Task: estimate the vdW-DF-cx result for SrPb3Cu2O6 (C2, monoclinic) (remark: doubtful: it includes the strain energy of another functional's geometry).
Answer: E_form -1.40 eV/atom

Q: What does PET-MAD-S 1.6 (machine-learned potential) give for a niobium dopant on a titanium site (site 1 of 3) in Ti3TaAl8 (Amm2, orthorhombic) (1 of 9 replaced)?
A: The substitution energy is 0.26 eV.